Relaxed structures from a DFT study of Ga on Si's site at the C core of the Frank partial of vacancy type in SiC (P63mc)

They can include metastable forms and reference structures, such as a clean host or a free molecule. Learned potentials proposed many of the starting structures, and made any amorphous part.

The defect in the dipole's cell (C360GaSi359, charge -1), relaxed in r2SCAN:
720
Lattice="15.9459 -19.0004 0.0069 16.0182 19.0004 0.1043 0 0 12.3107" pbc="T T T"
Si 19.472 -8.435 0.048
C 14.195 -6.489 0.049
C 21.251 -8.997 0.052
C 19.48 -6.547 0.072
Si 15.979 -5.927 0.068
Si 21.235 -5.867 0.074
C 16.031 -4.058 0.105
C 21.253 -4 0.094
C 10.708 -3.697 0.064
Si 17.793 -3.437 0.11
Si 12.565 -3.333 0.102
C 8.974 2.865 0.118
Si 21.25 3.99 0.148
C 10.69 5.595 0.118
Si 7.119 5.743 0.067
C 16.012 5.929 0.125
C 21.277 5.851 0.107
Si 12.456 6.368 0.121
Si 17.771 6.57 0.116
C 7.126 7.654 0.065
C 12.468 8.251 0.098
C 17.769 8.463 0.091
Si 10.659 8.677 0.088
Si 15.992 9.077 0.091
C 10.662 10.561 0.065
C 17.881 -1.564 0.151
C 12.823 -1.55 0.18
Ga 11.005 -0.926 0.239
Si 16.135 -0.938 0.161
Si 21.361 -0.915 0.151
C 16.128 0.929 0.195
Si 14.386 1.546 0.21
Si 19.54 1.55 0.224
C 14.295 3.41 0.165
C 19.495 3.421 0.158
Si 10.736 3.72 0.158
Si 16.031 4.054 0.155
C 21.279 0.915 0.306
C 11.03 0.992 0.303
Si 9.233 1.01 0.401
Si 6.353 0.232 1.223
C 4.484 -0.358 1.343
C 25.258 0.46 1.345
C 7.984 -3.323 1.397
C 2.622 -2.902 1.443
Si 4.454 -2.305 1.416
Si 0.787 0.323 1.423
C 16.78 -16.753 1.468
C 18.616 -14.201 1.519
C 13.232 -14.037 1.499
Si 15.031 -13.488 1.512
Si 20.407 -13.519 1.547
C 15.041 -11.57 1.542
C 9.73 -11.097 1.517
Si 13.285 -10.82 1.535
C 7.944 -8.385 1.5
Si 11.512 -8.142 1.537
C 6.16 -5.676 1.475
Si 7.967 -5.218 1.457
Si 24.23 -1.105 1.538
C 30.889 -0.307 1.535
Si 27.184 0.532 1.477
C 6.342 2.286 1.48
Si 2.664 2.876 1.468
C 20.4 -11.588 1.574
Si 18.607 -10.997 1.561
C 18.597 -9.097 1.581
C 13.265 -8.93 1.554
C 23.924 -8.749 1.601
Si 16.828 -8.456 1.576
Si 22.118 -8.308 1.596
C 16.843 -6.568 1.603
C 22.117 -6.439 1.61
C 11.518 -6.264 1.554
Si 18.608 -5.936 1.614
Si 13.338 -5.832 1.593
Si 23.864 -5.713 1.6
C 18.647 -4.064 1.643
C 13.402 -3.993 1.645
C 23.844 -3.892 1.597
Si 20.396 -3.405 1.642
Si 9.803 -2.983 1.613
Si 25.497 -2.979 1.592
C 29.107 -2.934 1.565
C 27.364 2.521 1.561
Si 29.186 3.027 1.574
Si 8.038 3.303 1.63
Si 23.878 3.801 1.578
C 8.028 5.219 1.62
C 23.933 5.647 1.588
Si 25.754 6.006 1.601
Si 9.778 6.09 1.646
Si 20.415 6.509 1.644
C 9.797 7.979 1.629
Si 7.982 8.37 1.606
C 15.124 8.423 1.635
C 20.418 8.391 1.622
Si 23.994 8.727 1.608
Si 13.329 8.937 1.631
Si 18.655 9.077 1.625
C 13.319 10.839 1.608
C 18.641 10.976 1.606
Si 11.51 11.295 1.602
Si 22.201 11.418 1.601
Si 16.857 11.633 1.604
C 11.495 13.212 1.589
C 16.838 13.555 1.582
Si 13.215 14.086 1.58
Si 18.636 14.174 1.575
Si 14.969 16.754 1.553
Si 15.182 -3.414 1.652
C 15.303 -1.553 1.713
C 20.495 -1.545 1.684
Si 13.567 -0.922 1.718
Si 18.734 -0.938 1.695
Si 16.959 1.56 1.733
C 11.689 3.333 1.721
C 16.899 3.438 1.697
C 22.094 3.359 1.691
Si 13.412 3.99 1.701
Si 18.642 4.054 1.692
C 13.376 5.843 1.665
C 18.643 5.931 1.659
Si 15.126 6.535 1.659
C 13.572 0.925 1.76
C 18.7 0.927 1.753
Si 11.826 1.509 1.806
C 9.864 -1.19 1.911
Si 22.168 1.514 1.883
C 8.737 -0.068 2.072
C 7.254 -0.548 2.628
Si 24.479 1.275 2.831
Si 7.181 -2.503 2.895
Si 3.564 0.304 2.915
C 14.039 -16.692 3.003
Si 15.872 -16.098 3.012
C 15.912 -14.173 3.046
Si 12.381 -13.296 3.043
Si 8.846 -7.843 3.039
C 8.831 -5.946 3.016
Si 5.312 -4.944 3.006
C 5.342 -3.004 2.966
C 1.713 -0.325 2.953
C 28.056 -0.27 3.038
C 3.583 2.237 2.999
Si 5.404 2.906 3.026
Si 17.713 -13.557 3.061
C 17.716 -11.637 3.093
C 12.383 -11.383 3.07
Si 15.942 -10.969 3.086
Si 21.264 -10.886 3.122
Si 10.637 -10.565 3.059
C 15.935 -9.075 3.108
C 21.251 -8.997 3.129
C 10.599 -8.676 3.07
Si 14.177 -8.365 3.101
Si 19.472 -8.435 3.126
Si 24.798 -8.044 3.14
C 14.197 -6.491 3.129
C 19.48 -6.547 3.149
C 24.799 -6.172 3.138
Si 15.981 -5.929 3.147
Si 10.661 -5.563 3.091
Si 26.52 -5.271 3.134
C 10.71 -3.705 3.141
Si 22.991 -3.318 3.135
C 26.492 -3.341 3.127
Si 28.156 -2.335 3.099
C 23.158 -1.421 3.109
Si 29.958 0.355 3.071
C 24.698 3.094 3.095
Si 26.543 3.326 3.111
C 5.381 4.872 3.08
C 26.601 5.248 3.135
Si 7.118 5.745 3.144
Si 23.075 6.332 3.139
C 7.125 7.654 3.143
C 23.077 8.205 3.145
C 10.662 10.561 3.143
C 21.303 10.847 3.144
C 15.974 10.981 3.147
Si 14.174 11.55 3.142
Si 19.538 11.588 3.141
C 14.145 13.493 3.122
C 19.526 13.507 3.119
Si 15.927 14.187 3.117
C 15.899 16.116 3.095
Si 17.725 16.75 3.083
Si 21.235 -5.867 3.152
C 16.034 -4.06 3.184
C 21.254 -4 3.172
Si 17.795 -3.437 3.189
Si 12.546 -3.332 3.177
C 17.885 -1.565 3.234
Si 16.144 -0.935 3.244
Si 21.361 -0.915 3.229
C 8.989 2.871 3.2
C 14.3 3.41 3.244
C 19.495 3.422 3.235
Si 10.737 3.747 3.236
Si 21.25 3.99 3.225
Si 16.034 4.055 3.233
C 10.688 5.608 3.197
C 16.013 5.93 3.202
C 21.277 5.851 3.185
Si 12.457 6.372 3.198
Si 17.771 6.57 3.194
C 12.468 8.253 3.176
C 17.769 8.463 3.169
Si 10.659 8.677 3.165
Si 21.322 8.958 3.156
Si 15.992 9.077 3.169
C 12.69 -1.508 3.261
Si 10.969 -0.869 3.326
C 16.131 0.931 3.275
Si 14.39 1.548 3.285
Si 19.541 1.55 3.302
C 11.041 0.923 3.378
C 21.279 0.915 3.383
Si 9.221 1.03 3.48
Si 6.352 0.229 4.3
C 4.486 -0.357 4.423
C 25.258 0.46 4.423
C 16.78 -16.753 4.545
Si 7.972 -5.216 4.537
C 7.999 -3.312 4.481
C 2.624 -2.902 4.521
Si 4.456 -2.305 4.494
Si 0.787 0.323 4.501
Si 2.664 2.876 4.546
C 18.616 -14.201 4.597
C 13.232 -14.037 4.577
Si 15.031 -13.488 4.589
Si 20.406 -13.519 4.625
C 15.041 -11.57 4.619
C 9.731 -11.097 4.595
Si 18.607 -10.997 4.639
Si 13.285 -10.82 4.613
C 13.264 -8.931 4.632
C 7.945 -8.384 4.578
Si 11.513 -8.142 4.615
C 11.519 -6.263 4.632
C 6.164 -5.671 4.553
C 29.107 -2.934 4.643
Si 24.231 -1.105 4.615
C 30.889 -0.307 4.613
Si 27.184 0.532 4.555
C 6.346 2.287 4.558
C 27.364 2.521 4.639
Si 14.969 16.754 4.631
C 20.4 -11.588 4.652
C 18.597 -9.097 4.658
C 23.923 -8.748 4.678
Si 16.829 -8.456 4.654
Si 22.117 -8.307 4.673
C 16.844 -6.568 4.682
C 22.117 -6.438 4.688
Si 18.609 -5.937 4.692
Si 13.338 -5.827 4.668
Si 23.864 -5.713 4.678
C 18.649 -4.065 4.721
C 13.399 -3.98 4.715
C 23.844 -3.892 4.675
Si 15.182 -3.416 4.727
Si 20.397 -3.405 4.72
Si 9.821 -3 4.683
Si 25.497 -2.979 4.669
Si 29.186 3.027 4.651
Si 8.04 3.307 4.711
Si 23.878 3.802 4.655
C 8.027 5.22 4.698
C 23.933 5.648 4.666
C 13.373 5.841 4.742
C 18.643 5.932 4.737
Si 25.754 6.006 4.678
Si 9.776 6.096 4.726
Si 15.126 6.535 4.737
Si 20.416 6.509 4.721
C 9.796 7.982 4.708
Si 7.981 8.372 4.684
C 15.124 8.422 4.713
C 20.418 8.391 4.699
Si 23.994 8.728 4.685
Si 13.329 8.939 4.709
Si 18.655 9.078 4.703
C 13.319 10.84 4.686
C 18.641 10.976 4.684
Si 11.51 11.295 4.679
Si 22.203 11.42 4.679
Si 16.857 11.633 4.681
C 11.495 13.212 4.666
C 16.839 13.555 4.66
Si 13.215 14.086 4.658
Si 18.637 14.174 4.653
C 15.281 -1.552 4.777
C 20.497 -1.545 4.763
Si 13.548 -0.915 4.797
Si 18.737 -0.937 4.774
C 13.571 0.928 4.836
C 18.701 0.928 4.832
Si 16.961 1.562 4.812
C 11.683 3.325 4.788
C 16.9 3.439 4.776
C 22.095 3.359 4.769
Si 13.412 3.988 4.776
Si 18.643 4.055 4.77
C 9.955 -1.175 4.905
Si 11.828 1.508 4.887
Si 22.169 1.514 4.961
C 8.764 -0.065 5.131
C 7.279 -0.555 5.693
Si 24.479 1.275 5.909
C 5.344 -3.002 6.044
Si 7.183 -2.506 5.977
C 1.714 -0.325 6.03
Si 3.565 0.304 5.994
C 14.038 -16.692 6.081
Si 15.872 -16.098 6.09
C 15.912 -14.173 6.124
Si 17.712 -13.556 6.139
Si 12.381 -13.296 6.121
C 12.383 -11.384 6.147
Si 10.637 -10.565 6.137
C 10.599 -8.676 6.147
Si 8.846 -7.843 6.117
C 8.832 -5.946 6.095
Si 5.313 -4.944 6.084
C 28.056 -0.27 6.116
Si 29.958 0.356 6.149
C 3.584 2.237 6.076
Si 5.405 2.907 6.105
C 17.716 -11.637 6.17
Si 15.941 -10.969 6.164
Si 21.263 -10.886 6.199
C 15.934 -9.074 6.186
C 21.251 -8.997 6.207
Si 14.176 -8.364 6.178
Si 19.472 -8.435 6.204
Si 24.797 -8.043 6.218
C 14.195 -6.487 6.205
C 19.481 -6.548 6.227
C 24.799 -6.171 6.216
Si 15.98 -5.928 6.223
Si 21.235 -5.867 6.23
Si 10.662 -5.565 6.171
Si 26.52 -5.271 6.212
C 21.255 -4.001 6.25
C 10.71 -3.706 6.22
Si 22.992 -3.318 6.213
C 26.492 -3.34 6.205
Si 28.156 -2.335 6.177
C 23.16 -1.421 6.187
C 24.698 3.094 6.173
Si 26.543 3.326 6.189
C 5.381 4.872 6.158
C 26.601 5.248 6.212
Si 7.117 5.746 6.223
Si 23.075 6.332 6.217
C 7.125 7.655 6.221
C 23.077 8.206 6.223
C 17.769 8.463 6.246
Si 10.659 8.679 6.243
Si 21.322 8.959 6.233
Si 15.991 9.077 6.247
C 10.662 10.562 6.221
C 21.304 10.848 6.22
C 15.974 10.981 6.224
Si 14.174 11.55 6.22
Si 19.538 11.588 6.218
C 14.145 13.493 6.2
C 19.527 13.508 6.196
Si 15.927 14.187 6.195
C 15.9 16.117 6.172
Si 17.726 16.75 6.161
C 16.032 -4.059 6.26
Si 17.794 -3.437 6.266
Si 12.549 -3.332 6.258
C 17.876 -1.564 6.306
C 12.696 -1.507 6.343
Si 16.132 -0.935 6.317
Si 21.364 -0.914 6.306
C 8.99 2.867 6.277
C 14.298 3.41 6.32
C 19.496 3.422 6.313
Si 10.736 3.744 6.313
Si 21.251 3.991 6.303
Si 16.034 4.055 6.31
C 10.688 5.605 6.273
C 16.012 5.93 6.28
C 21.278 5.852 6.262
Si 12.458 6.372 6.276
Si 17.771 6.571 6.272
C 12.468 8.252 6.253
Si 10.984 -0.863 6.397
C 16.129 0.931 6.35
Si 14.39 1.549 6.365
Si 19.543 1.551 6.379
C 11.048 0.926 6.454
C 21.281 0.916 6.461
Si 9.227 1.024 6.559
Si 6.36 0.228 7.379
C 4.49 -0.357 7.499
C 25.258 0.461 7.5
C 16.78 -16.753 7.623
C 6.164 -5.672 7.631
Si 7.972 -5.218 7.617
C 7.999 -3.315 7.561
C 2.625 -2.901 7.598
Si 4.457 -2.305 7.572
Si 0.786 0.323 7.578
Si 27.184 0.532 7.633
C 6.348 2.286 7.635
Si 2.664 2.877 7.623
C 18.616 -14.201 7.674
C 13.232 -14.037 7.655
Si 15.031 -13.488 7.667
Si 20.406 -13.519 7.703
C 15.041 -11.57 7.697
C 20.4 -11.588 7.729
C 9.731 -11.097 7.672
Si 18.607 -10.997 7.717
Si 13.285 -10.82 7.69
C 18.597 -9.097 7.736
C 13.264 -8.931 7.709
Si 16.829 -8.456 7.732
C 7.944 -8.385 7.655
Si 11.512 -8.143 7.693
C 11.518 -6.264 7.711
Si 13.338 -5.828 7.747
Si 25.497 -2.979 7.747
C 29.107 -2.934 7.721
Si 24.231 -1.105 7.694
C 30.889 -0.307 7.69
C 27.364 2.522 7.717
Si 29.186 3.027 7.729
Si 23.878 3.801 7.733
C 23.933 5.648 7.743
C 11.495 13.212 7.744
C 16.839 13.555 7.737
Si 13.215 14.086 7.735
Si 18.638 14.175 7.73
Si 14.969 16.754 7.708
C 23.924 -8.748 7.756
Si 22.117 -8.307 7.751
C 16.845 -6.568 7.758
C 22.117 -6.438 7.766
Si 18.609 -5.937 7.769
Si 23.865 -5.713 7.756
C 18.649 -4.065 7.797
C 13.397 -3.98 7.794
C 23.844 -3.892 7.753
Si 15.181 -3.416 7.806
Si 20.397 -3.405 7.797
Si 9.821 -3.003 7.763
C 20.497 -1.545 7.837
Si 18.737 -0.937 7.847
Si 8.041 3.307 7.79
C 22.095 3.359 7.847
Si 18.643 4.055 7.847
C 8.027 5.22 7.774
C 13.373 5.841 7.82
C 18.643 5.932 7.814
Si 25.754 6.006 7.756
Si 9.777 6.095 7.804
Si 15.126 6.535 7.815
Si 20.416 6.509 7.799
C 9.796 7.981 7.784
Si 7.981 8.372 7.761
C 15.124 8.422 7.79
C 20.418 8.391 7.776
Si 23.994 8.727 7.763
Si 13.329 8.938 7.787
Si 18.655 9.078 7.781
C 13.319 10.84 7.763
C 18.641 10.976 7.761
Si 11.51 11.295 7.757
Si 22.202 11.419 7.757
Si 16.857 11.633 7.759
C 15.28 -1.552 7.854
C 9.956 -1.175 7.944
Si 13.547 -0.915 7.886
C 13.571 0.928 7.915
C 18.701 0.928 7.907
Si 16.961 1.562 7.888
C 11.683 3.325 7.862
C 16.9 3.439 7.852
Si 13.412 3.988 7.854
Si 11.829 1.508 7.972
Si 22.169 1.514 8.039
C 8.766 -0.07 8.204
C 7.282 -0.564 8.766
Si 24.479 1.276 8.987
C 5.342 -3.004 9.121
Si 7.181 -2.512 9.058
C 1.714 -0.325 9.107
Si 3.566 0.304 9.071
C 14.038 -16.692 9.158
Si 15.872 -16.098 9.167
C 15.912 -14.173 9.201
Si 17.712 -13.556 9.217
Si 12.381 -13.296 9.198
C 17.716 -11.637 9.248
C 12.383 -11.383 9.225
Si 15.942 -10.969 9.242
Si 10.637 -10.565 9.215
C 10.599 -8.677 9.225
Si 8.846 -7.845 9.195
C 8.83 -5.949 9.174
Si 5.312 -4.946 9.163
C 28.056 -0.27 9.194
Si 29.958 0.356 9.226
C 3.583 2.237 9.153
Si 5.405 2.906 9.182
C 5.381 4.872 9.235
C 15.899 16.117 9.25
Si 17.725 16.751 9.238
Si 21.264 -10.886 9.277
C 15.935 -9.075 9.263
C 21.251 -8.997 9.285
Si 14.177 -8.365 9.255
Si 19.472 -8.435 9.282
Si 24.798 -8.044 9.296
C 14.197 -6.491 9.28
C 19.48 -6.547 9.305
C 24.799 -6.172 9.294
Si 15.981 -5.929 9.3
Si 21.235 -5.867 9.308
Si 10.659 -5.564 9.25
Si 26.52 -5.271 9.29
C 16.034 -4.06 9.335
C 21.254 -4 9.327
C 10.705 -3.706 9.298
Si 17.795 -3.437 9.342
Si 12.544 -3.331 9.34
Si 22.991 -3.318 9.291
C 26.492 -3.341 9.283
Si 28.156 -2.335 9.255
C 23.158 -1.421 9.265
C 24.699 3.094 9.25
Si 26.543 3.326 9.266
C 26.601 5.248 9.29
C 10.688 5.605 9.35
Si 7.118 5.745 9.3
C 21.277 5.851 9.34
Si 23.075 6.331 9.294
Si 17.771 6.57 9.349
C 7.125 7.655 9.298
C 23.077 8.205 9.3
C 12.468 8.252 9.331
C 17.769 8.463 9.324
Si 10.659 8.677 9.321
Si 21.321 8.957 9.311
Si 15.991 9.077 9.325
C 10.662 10.561 9.299
C 21.303 10.846 9.297
C 15.974 10.981 9.302
Si 14.174 11.55 9.298
Si 19.538 11.587 9.296
C 14.145 13.493 9.277
C 19.526 13.507 9.274
Si 15.927 14.187 9.272
C 17.886 -1.565 9.378
C 12.686 -1.507 9.423
Si 16.145 -0.935 9.389
Si 21.361 -0.915 9.384
C 16.131 0.932 9.426
Si 14.389 1.548 9.446
C 8.988 2.867 9.352
C 14.298 3.41 9.397
C 19.495 3.422 9.391
Si 10.737 3.743 9.39
Si 21.25 3.99 9.381
Si 16.033 4.055 9.388
C 16.012 5.93 9.358
Si 12.457 6.371 9.354
Si 10.962 -0.866 9.472
C 11.043 0.926 9.531
C 21.279 0.915 9.539
Si 19.541 1.55 9.457
Si 9.219 1.023 9.639
Si 6.364 0.231 10.456
C 7.98 -3.333 10.64
Si 4.455 -2.304 10.649
C 4.488 -0.357 10.575
C 25.258 0.46 10.578
C 16.78 -16.753 10.7
C 13.232 -14.037 10.732
Si 15.031 -13.488 10.745
C 7.944 -8.386 10.733
C 6.158 -5.68 10.709
Si 7.964 -5.225 10.696
C 2.623 -2.902 10.675
Si 0.786 0.323 10.656
Si 27.184 0.532 10.71
C 6.344 2.286 10.711
Si 2.664 2.876 10.701
C 18.616 -14.201 10.752
Si 20.407 -13.519 10.78
C 15.041 -11.57 10.775
C 20.4 -11.588 10.807
C 9.73 -11.098 10.75
Si 18.607 -10.997 10.794
Si 13.285 -10.82 10.768
C 18.597 -9.097 10.814
C 13.265 -8.93 10.786
C 23.924 -8.749 10.834
Si 16.828 -8.456 10.81
Si 22.118 -8.308 10.829
Si 11.512 -8.142 10.771
C 16.843 -6.567 10.836
C 22.117 -6.439 10.843
C 11.518 -6.264 10.788
Si 18.608 -5.936 10.847
Si 13.339 -5.832 10.82
Si 23.864 -5.713 10.833
C 23.844 -3.892 10.83
Si 9.799 -2.994 10.836
Si 25.497 -2.979 10.825
C 29.107 -2.934 10.798
Si 24.23 -1.105 10.771
C 30.889 -0.307 10.768
C 27.364 2.521 10.795
Si 29.186 3.027 10.807
Si 23.878 3.801 10.811
C 23.933 5.647 10.821
Si 25.754 6.006 10.834
Si 7.982 8.37 10.839
Si 23.994 8.727 10.841
C 13.319 10.839 10.841
C 18.641 10.976 10.839
Si 11.51 11.295 10.835
Si 22.2 11.416 10.835
Si 16.857 11.633 10.837
C 11.495 13.211 10.822
C 16.839 13.555 10.815
Si 13.216 14.086 10.813
Si 18.637 14.174 10.808
Si 14.969 16.754 10.786
C 18.647 -4.064 10.875
C 13.402 -3.992 10.863
Si 15.182 -3.414 10.879
Si 20.396 -3.405 10.875
C 15.304 -1.553 10.915
C 20.495 -1.545 10.916
C 9.873 -1.18 10.949
Si 18.734 -0.938 10.926
Si 8.038 3.306 10.868
C 11.685 3.324 10.933
C 16.898 3.438 10.931
C 22.094 3.359 10.924
Si 13.409 3.986 10.931
Si 18.642 4.054 10.925
C 8.028 5.221 10.85
C 13.374 5.841 10.897
C 18.643 5.931 10.892
Si 9.779 6.09 10.883
Si 15.125 6.534 10.893
Si 20.415 6.509 10.877
C 9.797 7.979 10.863
C 15.124 8.422 10.868
C 20.418 8.391 10.854
Si 13.329 8.937 10.865
Si 18.655 9.077 10.858
Si 13.569 -0.921 10.958
C 13.571 0.926 10.99
C 18.7 0.927 10.986
Si 16.959 1.56 10.967
Si 11.822 1.5 11.056
Si 22.168 1.514 11.116
C 8.744 -0.065 11.273
C 7.265 -0.561 11.851
Si 7.175 -2.514 12.131
Si 3.565 0.304 12.147
Si 24.478 1.275 12.064
C 14.039 -16.692 12.236
Si 15.872 -16.098 12.245
Si 5.31 -4.947 12.239
C 5.337 -3.005 12.199
C 1.713 -0.325 12.184
C 3.583 2.237 12.231
C 15.912 -14.173 12.279
Si 17.713 -13.557 12.294
Si 12.381 -13.296 12.276
C 17.716 -11.637 12.326
C 12.383 -11.383 12.302
Si 15.942 -10.969 12.319
Si 10.637 -10.566 12.292
C 15.935 -9.075 12.341
C 10.599 -8.677 12.303
Si 14.177 -8.364 12.333
Si 8.847 -7.844 12.272
C 8.831 -5.95 12.25
Si 10.66 -5.556 12.326
Si 28.156 -2.335 12.332
C 23.158 -1.421 12.342
C 28.056 -0.27 12.271
Si 29.958 0.355 12.304
Si 5.404 2.906 12.259
C 24.698 3.093 12.328
Si 26.543 3.326 12.344
C 5.381 4.872 12.312
C 15.899 16.116 12.328
Si 17.725 16.75 12.316
Si 21.264 -10.887 12.354
Si 24.798 -8.044 12.374
C 24.799 -6.172 12.371
Si 26.52 -5.271 12.367
Si 22.991 -3.318 12.368
C 26.492 -3.34 12.361
C 26.601 5.248 12.368
Si 23.075 6.331 12.372
C 23.077 8.205 12.378
Si 21.321 8.957 12.389
C 21.302 10.845 12.377
C 15.974 10.981 12.38
Si 14.174 11.55 12.375
Si 19.537 11.587 12.374
C 14.145 13.492 12.355
C 19.524 13.506 12.352
Si 15.927 14.187 12.35
